Calculated properties

* Sr2Ir [C2/m]: DFT (r2SCAN) lightness in the CIE L*a*b* color space 70, redness (a*) 1, CIE b* -2, chroma in the CIE L*a*b* colour space 2
* MgAl2Si2 [P-3m1, #164]: DFT (r2SCAN) lightness in the CIE L*a*b* color space 79, redness (a*) -3, CIE b* -6, chroma in the CIE L*a*b* colour space 7
* La8As4PSe3 [R-3m, #166]: r2SCAN+rVV10 lightness in the CIE L*a*b* color space 60, redness (a*) -5, CIE b* -1, chroma in the CIE L*a*b* colour space 5
* MgTiPd4Zn2 [P4/mmm, #123]: DFT (r2SCAN) lightness in the CIE L*a*b* color space 80, redness (a*) -5, CIE b* 7, chroma in the CIE L*a*b* colour space 8
* Hf2NbBi [P4/mmm, #123]: DFT (r2SCAN) lightness in the CIE L*a*b* color space 76, redness (a*) 3, CIE b* 2, chroma in the CIE L*a*b* colour space 3
* Pd2CuAg2 [C2/c, #15]: DFT (r2SCAN) lightness in the CIE L*a*b* color space 81, redness (a*) 0.00, CIE b* 3, chroma in the CIE L*a*b* colour space 3
* Sc5Ge3S [P63/mcm]: DFT (r2SCAN) lightness in the CIE L*a*b* color space 75, redness (a*) -1, CIE b* 3, chroma in the CIE L*a*b* colour space 3
* La2Sc3 [R-3m, #166]: DFT (r2SCAN) lightness in the CIE L*a*b* color space 84, redness (a*) -1, CIE b* -1, chroma in the CIE L*a*b* colour space 2
* Y2AgGa [Fm-3m]: DFT (r2SCAN) lightness in the CIE L*a*b* color space 74, redness (a*) 4, CIE b* -1, chroma in the CIE L*a*b* colour space 4
* ZrVIr [Imma]: DFT (r2SCAN) lightness in the CIE L*a*b* color space 80, redness (a*) 2, CIE b* 0.00, chroma in the CIE L*a*b* colour space 2
* UAu2In [Fm-3m]: DFT (r2SCAN) lightness in the CIE L*a*b* color space 81, redness (a*) 2, CIE b* 13, chroma in the CIE L*a*b* colour space 13
* Pd5Ag6 [C2/m]: DFT (r2SCAN) lightness in the CIE L*a*b* color space 79, redness (a*) 1, CIE b* 2, chroma in the CIE L*a*b* colour space 3
* YAlGe2 [I4/mmm]: DFT (r2SCAN) lightness in the CIE L*a*b* color space 78, redness (a*) -1, CIE b* 0.00, chroma in the CIE L*a*b* colour space 1
* Sr5Au3 [I4/mcm, #140]: DFT (r2SCAN) lightness in the CIE L*a*b* color space 87, redness (a*) -2, CIE b* 3, chroma in the CIE L*a*b* colour space 3
* CaIn6Sn5 [Immm, #71]: DFT (r2SCAN) lightness in the CIE L*a*b* color space 93, redness (a*) 0.00, CIE b* -1, chroma in the CIE L*a*b* colour space 1
* Ca2YNi4Ga2 [C2/m, #12]: DFT (r2SCAN) lightness in the CIE L*a*b* color space 79, redness (a*) 1, CIE b* 2, chroma in the CIE L*a*b* colour space 2